Computed values

According to r2SCAN meta-GGA, Ag2CdSnSe3Te in Cm has a bulk elastic modulus of 47 GPa.
At the PET-OMat-S (machine-learned potential) level, Ba₂Ir₃Pt in C2/c shows a bulk elastic modulus of 117 GPa.
According to DFT (PBEsol), ScAgZnAl in F4̄3m has a bulk elastic modulus of 101 GPa.
At the DFT (PBEsol) level, Sc4GeSe3 in Cmmm shows a bulk elastic modulus of 86 GPa.
At the r2SCAN meta-GGA level, VFePd₄ in Cmmm (remark: doubtful) shows a bulk elastic modulus of 174 GPa.
At the SevenNet-l3i5+D3(BJ) (machine-learned potential) level, C₆H₉BF₃NO in P2₁/c shows a bulk elastic modulus of 12 GPa.
At the r2SCAN meta-GGA level, Ni₂CoAl₄ in P4/mmm shows a bulk elastic modulus of 147 GPa.
According to PET-OMAD-S (machine-learned potential), CsRbCd₂SbAs in Amm2 has a bulk elastic modulus of 20 GPa.
According to HSE06 hybrid DFT, LuScO3 in R3c has a bulk elastic modulus of 169 GPa.
According to r2SCAN meta-GGA, Ba₂Lu₂O₅ in P4/mmm has a bulk elastic modulus of 105 GPa.
At the SevenNet-l3i5 (machine-learned potential) level, Ni4S in P-421c shows a bulk elastic modulus of 156 GPa.
At the MACE-MPA-0 (machine-learned potential) level, Mn₂FeCo₄Ni₅ in Pmm2 shows a bulk elastic modulus of 179 GPa.
At the DFT (PBEsol) level, Rb₂TaBr₆ in Fm3̄m shows a bulk elastic modulus of 14 GPa.
According to r2SCAN meta-GGA, FeAlGe in I4mm has a bulk elastic modulus of 154 GPa.
At the SevenNet-0 (machine-learned potential) level, OsAl₂B₂ in P4/mbm (with the lattice vectors of FeAl₂B₂) shows a bulk elastic modulus of 307 GPa.
According to PET-MAD-S 1.6 (machine-learned potential), Ga7AlAs2Sb6 in R3m has a bulk elastic modulus of 53 GPa.
According to PET-OMat-S+D3(BJ) (machine-learned potential), KRb₃Li₄Te₄ in P1̄ has a bulk elastic modulus of 21 GPa.
According to PET-OMat-S (machine-learned potential), CePtZn₂ in Cmcm has a bulk elastic modulus of 85 GPa.
According to rVV10, Re₂Sn₂S₇Se in P3m1 has a bulk elastic modulus of 43 GPa.
According to r2SCAN meta-GGA, Ba₄AsTe₂Br in I4/mmm has a bulk elastic modulus of 29 GPa.
At the EAM (force field) level, Ta₃Cu₂ in I4/mmm shows a bulk elastic modulus of 127 GPa.
According to DFT (PBEsol), CoRhAs₂ in P2₁/m has a bulk elastic modulus of 181 GPa.
At the r2SCAN meta-GGA level, Fr₄ZnP₂ in R3̄m (with the lattice vectors of Fr₄CdP₂) shows a bulk elastic modulus of 11 GPa.
At the PET-OMat-S (machine-learned potential) level, MoTlOF2 in Imma (C2/m order) (remark: doubtful: it relaxed to a cell whose proportions differ from the given one's by over 8%) shows a bulk elastic modulus of 88 GPa.